Computed values

## La2Cu2O5 (Pbam), V substituting for La, 1 in 8
DFT-PBEsol results
remark: doubtful
substitutional energy: 3.16 eV

## Sc2InAl3N6 (P-3m1), B substituting for Al (site 2 of 2), 1 in 12
DFT (LDA) results
remark: doubtful: it includes the strain energy of another functional's geometry
substitutional energy: 4.33 eV